Simulation summary

At the r2SCANh level, Mg5ZnSe6 (Cmmm) shows a computed smallest direct gap of 1.883 eV.

According to PBEsol, ErSi2 (P6/mmm) (uniaxially strained by -2% along [0001]) has a spin polarisation near the Fermi level of -84.04 %, a largest spin moment on one atom of 2.407 μB and a uniaxial stress, positive in tension of -2.205 GPa.

According to HSEsol, GaLuO3 (R3c) has a computed band gap of 5.17 eV.

According to LAK, TiTa2W3 (P2/m) (+1.2% biaxial strain in the (100) plane) has a density of states within about 0.2 eV of the Fermi level of 0.842 states/eV per atom.

At the PBEsol level, SrGa2 (P6/mmm) (uniaxially strained by +0.8% along [1-100]) shows a mean transverse strain of -0.164 %.

At the r2SCAN level, InGa2AlP4 (R3m) shows a lattice constant a of 3.937 Å, a lattice constant c of 77.47 Å, a density of 3.882 g/cm³ and a mean distance to the nearest neighbour of 2.389 Å.

At the PBE level, a sheet of WMoO6 (+2% biaxial strain in its plane) (remark: doubtful) shows an ionization energy of 8.60 eV.

According to PET-OMat-S (machine-learned potential), Ta3Ir2Co6Al (Cm) has a volume of 13.4 Å³ per atom.

Experimentally, Y2O3 (Ia-3) has a shear modulus of 69.6 GPa (ceramic, 298 K, extrapolated to zero porosity). Experimentally, Y2O3 (bixbyite, Ia-3) has a Young's modulus of 175 GPa. According to PBE, A-type Y2O3 (P-3m1) has a shear modulus (Hill average) of 42.89 GPa, a Young's modulus (Hill average) of 116.8 GPa, an elastic constant C11 of 242.3 GPa, an elastic constant C12 of 137.6 GPa and an elastic constant C13 of 92.20 GPa.

According to PBE, MnFeNi4Pt2 (P-4m2) has a magnetic moment of 1.26 μB per atom.

At the PBE+D3(BJ) level, WVS2Se2 (P-6m2) (uniaxially strained by -2% along [1-100]) shows a lattice constant a of 3.172 Å, a lattice constant c of 12.14 Å, a density of 7.082 g/cm³, a mean distance to the nearest neighbour of 2.428 Å, a shortest distance from S to its first shell of neighbours of 2.343 Å and a longest distance from S to its first shell of neighbours of 2.359 Å.

At the RPBE level, a nanosheet of SnTiS2Se2 (remark: doubtful) shows a work function of 5.44 eV.